Computed values

r2SCAN predicts that diffusion of the Si self-interstitial along the (103)[010] symmetric tilt grain boundary in C11b MoSi2 (remark: not checked against measurements) has a segregation energy relative to the same defect in bulk MoSi₂ (negative = favourable) of -0.12 eV.

spin-polarized r2SCAN+rVV10 on geometries relaxed without spin gives an Ag(001) top electrode / P4mm BaTiO₃(001) / SrO-terminated SrRuO₃(001) bottom electrode stack under short-circuit conditions (17 cation planes, TiO₂-terminated, cubic perovskite SrRuO₃ and fcc Ag electrodes strained to the film, abrupt single-domain model, P down after spontaneous switching from P up) (remark: the same calculation in HSE06 missed its lab check; sensitive to spin; carriers spilled into the film in r2SCAN+rVV10, so barriers and fields reflect a pinned band edge, not the interface) an electron injection barrier at the electrode from which the polarization points away of -0.01 eV, an electron barrier height for polarization directed toward the interface of 0.03 eV, a Schottky barrier for holes Φ_Bp (P away from the contact) of 2.24 eV and a hole Schottky barrier height with polarization pointing toward the interface of 2.20 eV.

r2SCAN gives a Ga atom (bonded to 4 O at 1.80 to 1.85 Å) in amorphous In-Ga-O with In:Ga = 1:1 (non-defective cell, melt-quench realization 6) (remark: such values missed their lab check; a learned potential made the glass; the sign means little, as η is near 1) a ⁷¹Ga C_Q of 10.2 MHz and an asymmetry parameter of the nuclear quadrupole interaction of 0.93.

ωB97M-V/SMD//B3LYP-D4 predicts that the second transition state in the aqueous cleavage of the Sc-O bond of ScF2(H2O)-OSc(OH)2(H2O) (a cluster model of Sc2O3) by H2O2 (keeping its O-O bond) (3 further explicit waters, etchant at 1 mol/L, a path on which the metal first binds the new group; at this point: H transfer) has a Wiberg index of the scissile Sc–O bond to the leaving group of 0.47, a q_IAO(central Sc) of 1.39 e and an IAO charge q(O) of the leaving atom of -0.82 e.

transition-state theory on r2SCAN+rVV10 gives the reaction O-H* + Si3H8 → O-SiH2(SiH3)* + SiH4 (first ligand exchange) on hydroxylated monoclinic HfO₂(1̄11), with 2.3 terminal OH and 2.3 bridging OH per nm² (calculated in a cell of 1.31 square nanometers) (remark: this method missed its lab check on barriers) a base-10 logarithm of the forward reaction rate (s⁻¹ per vacant site) for the gaseous reactant at 1 Torr and 100 °C of -1.0, a base-10 logarithm of the forward reaction rate (s⁻¹ per vacant site) for the gaseous reactant at 1 Torr and 200 °C of -0.9, a base-10 logarithm of the forward reaction rate (s⁻¹ per vacant site) for the gaseous reactant at 1 Torr and 300 °C of -0.7, a base-10 logarithm of the forward reaction rate (s⁻¹ per vacant site) for the gaseous reactant at 1 Torr and 400 °C of -0.6, a log10(k/s⁻¹) from the adsorbed state at 100 °C of 1.0 and a log10(k/s⁻¹) from the adsorbed state at 200 °C of 3.4.

B3LYP-D4/C-PCM predicts that the first transition state in the aqueous cleavage of the Si-O bond of Si(OSiH3)2F-OSiH3 (a cluster model of SiO2) by NH2OH (by its O) (3 further explicit waters, etchant at 1 mol/L, associative path; at this point: Si-O forms) has a Si–O(leaving group) distance of 1.626 angstrom, an unsigned wavenumber of the imaginary mode of 109 cm-1, an incipient Si–O bond length of 2.396 angstrom and an entering group–reaction centre–leaving group angle of 79 °.

RPBE on r2SCAN geometries predicts that one impact of a neutral 50 eV Ar atom on α-quartz SiO2(0001) with 9.7 geminal silanols per nm², after adding 2.8 HCl per nm² (incident along the normal, on a line that passes 1.88 Å from Cl 2.1 Å above the top and 0.48 Å from H 0.6 Å above the top, slab at 0 K, at the moment of the greatest force on the projectile) (remark: not checked against measurements; one trajectory, not a mean) has a P.E. w.r.t. the resting slab and a non-interacting projectile of 15.43 eV.

harmonic transition-state theory on RPBE//rev-vdW-DF2 gives the dissociation of adsorbed CHCCHO into adsorbed CHCCH and O on Rh(100) a log10 k_fwd (s⁻¹) at 200 °C of 1.3, a log10 k_fwd (s⁻¹) at 300 °C of 3.4, a log10 k_fwd (s⁻¹) at 400 °C of 4.9, a 300 °C reverse rate constant per site at unit coverages, log10(k/s⁻¹) of 4.0 and a log10 of the reaction probability per incident gas molecule at 300 °C of 0.0.

r2SCAN+rVV10 gives the band of the Hf-Cl stretch of Cl bonded to Hf (the lower in wavenumber of 2 such; one mode per cell) at the reacting site after the step N-H* + HfCl4 → N-HfCl3* + HCl on NH₂/NH-terminated β-Si₃N₄(101̄0) (4.5 NH₂ nm⁻², 4.5 NH nm⁻²) (cell covering 1.3 square nanometres) (remark: the product may have lower forms) an average bond length for the stretching mode of 2.438 angstrom and a Cartesian interatomic force constant along the bond of 7.8 eV/Å².

r2SCAN+rVV10 gives the reaction SiH2(NHtBu)2 → SiH2(NHtBu)* + NHtBu* (dissociative adsorption) on bare Si(100), with buckled dimers (p(2×2)) (1.18 nm² cell) a Δμ (outward, per cell), adsorbed products minus pre-step surface of 0.48 e Å.

PBEsol predicts that cobalt diffusion along the (101̄1)[12̄10] symmetric tilt grain boundary in hexagonal close-packed ruthenium (remark: the same calculation in r2SCAN missed its lab check) has an E_m of the Co–vacancy complex on Ru sites, ∥ [12̄10] of 2.09 eV, an E_m of the Co–vacancy complex on Ru sites, ∥ [101̄2̄] of 2.69 eV, an activation energy for migration of the Co interstitial or interstitialcy along [12̄10] of 0.74 eV and an activation energy for migration of the Co interstitial or interstitialcy along [101̄2̄] of 2.22 eV.

PBEsol predicts that the band of the antisymmetric N-C stretch of CH2 bonded to C and N (mixed with the rock of CH3 bonded to C; one mode per cell) at the reacting site before the step O-H* + O-SiH2(NEt2)* → (O)2SiH2* + HNEt2 (earlier: SiH2(NEt2)2 binds at O-H and loses NEt2 as HNEt2) on amorphous InGaZnO4 with 6.9 OH per nm² (1.2 nm² cell) (remark: not checked against measurements; one small patch, and a learned potential made the glass; rough, from few k-points) has an IR band intensity per simulation cell (sum over both field directions parallel to the surface) of 39 km/mol.